At the HSE06 ΔSCF on r2SCAN geometries level, an O atom (neighbours In at 2.06 Å (which has 5 O), In at 2.08 Å (4 O), In at 2.09 Å (5 O)) in amorphous In-Zn mixed oxide with a molar In-to-Zn ratio of 1:2 (defect-free quenched configuration #2) (remark: not checked against measurements; a learned potential made the glass) shows a XPS chemical shift ΔEb of the O 1s level relative to its mean in the defect-free film of 0.22 eV.

At the PBEsol ΔSCF on r2SCAN+rVV10 geometries level, an O atom (bonded to C) of intact adsorbed CO on clean amorphous InGaZnO4 surface (adsorbate coverage of 0.86 per nm²) (remark: not checked against measurements; one small patch, and a learned potential made the glass; a bond of the surface opens) shows an O 1s binding energy shift relative to O bonded to C in gas-phase CO of -6.00 eV.